First-principles data

DFT-r2SCAN run on MgBeSiO4 (011) surface (Pnma) finished: surface energy per unit area = 1.60 J m-2
r2SCAN+rVV10 run on GaSn2Ge2 (I41/amd) finished: shear elastic modulus = 21 GPa, Young's modulus (Y) = 56 GPa
Boltzmann equation in r2SCAN+U, with K's mass set to 87.6 run on KNi2CoO6 (Cmcm), temperature: 300, mass of: K, mass: 87.6 finished: off-diagonal fraction of the phonon thermal conductivity at room temperature in an r2SCAN+U BTE calculation with the mass of one atomic species changed = 1.07 %, 4ph share of the total scattering rate of heat-carrying phonons at room temperature (r2SCAN+U phonon BTE, mass substitution on one element) = 7.2 %, phonon mean free path at 50% cumulative lattice thermal conductivity at room temperature (BTE, r2SCAN+U, one element's mass changed) = 49.0 nm, κ_L along a at room temperature (r2SCAN+U BTE, one element's mass changed) = 58.01 W m-1 K-1, lattice thermal conductivity along the b axis at room temperature (BTE, r2SCAN+U) with the atomic mass of one element modified = 68.10 W m-1 K-1, c-axis lattice thermal conductivity at room temperature from the Boltzmann transport equation in r2SCAN+U with the atomic mass of one element modified = 1.48 W m-1 K-1
r2SCAN+rVV10 run on W5Mo (113) surface (Cmmm) finished: WF = 4.88 eV
DFT-HSE06 run on BePd2S3 (I-4m2) finished: calculated minimum direct band gap = 1.24 eV
r2SCAN+rVV10 run on BeGaAsTe (R3m) finished: crystal density = 5.19 g/cm3, ΔE vs. competing phases = 14 meV atom⁻¹, crystal binding energy relative to isolated atoms = 3.56 eV atom⁻¹
HSE06+D3 run on TlInSeS (R3m) finished: calculated minimum direct band gap = 1.52 eV, crystal density = 7.33 g/cm3
DFT-r2SCAN run on RaAu (321) surface (Pm-3m) finished: surface energy per unit area = 0.42 J m-2
DFT-r2SCAN run on LaBe2N2 (P4/mbm), spin-orbit: if heavy finished: r2SCAN electron-phonon resistivity at room temperature in the lowest-resistivity direction, including any SOC correction = 49.90 uOhm cm, resistivity anisotropy ρ_max/ρ_min (r2SCAN, with any spin-orbit correction) = 1.14, phonon-limited resistivity at 77 K from the Ziman formula (r2SCAN, including any spin-orbit correction) = 5.81 uOhm cm, relative increase in electron-phonon resistivity with temperature at room temperature in r²SCAN (spin-orbit correction included, if any) = 0.410 % per K, electron transport relaxation time τ_tr at room temperature (Drude model, r2SCAN, incl. any SOC correction) = 4.9 fs, ω_p (r2SCAN + SOC correction, if any) = 4.37 eV
r2SCAN0 run on Rb2HfO3 (Pnma) finished: formation energy from the elements = -2.61 eV atom⁻¹
DFT-HSE06 run on LiZnGaO3 (P21) finished: calculated minimum direct band gap = 4.11 eV, crystal density = 4.68 g/cm3, ΔE vs. competing phases = 17 meV atom⁻¹
DFT-r2SCAN run on TaVB2 (Amm2) finished: crystal density = 10.35 g/cm3, ΔE vs. competing phases = 30 meV atom⁻¹, crystal binding energy relative to isolated atoms = 7.12 eV atom⁻¹, DOS at E_F = 0.25 per eV per atom
DFT-HSE06 run on beryllium orthovanadate (P-4), temperature: 300 finished: HSE06 BTE lattice thermal conductivity κ_L in the best-conducting direction at room temperature = 18.58 W m-1 K-1, isotropic average of κ_l at room temperature in the absence of isotopic disorder (HSE06 Boltzmann transport calculation) = 18.61 W m-1 K-1, Γ_4ph/Γ_total of heat-carrying modes (300 K, BTE, HSE06) = 6.3 %, phonon mean free path at which the normalized cumulative κ_L reaches 0.5 (BTE with HSE06, T = 300 K) = 73.9 nm, a-axis lattice thermal conductivity at room temperature (BTE, HSE06) = 18.58 W m-1 K-1, κ_L along b at room temperature (BTE, HSE06) = 18.58 W m-1 K-1
DFT-r2SCAN run on platinum digermanide (Pnnm) finished: formation energy from the elements = -0.33 eV atom⁻¹
DFT-r2SCAN run on 8H-SiC (P63mc), (20-21) surface (remark: may be polar) finished: surface energy per unit area = 3.17 J m-2; vs measured: SiC (hexagonal, P63mc): mean surface energy 3 J/m²
DFT-r2SCAN run on Pd4Au5 (C2/m) finished: formation energy from the elements = -0.11 eV atom⁻¹